Computed values

- Na2LiGaAs2 in Cmce, Sn substituting for As (site 1 of 2), 1 in 8: PET-OMat-S (machine-learned potential) substitution energy 1.48 eV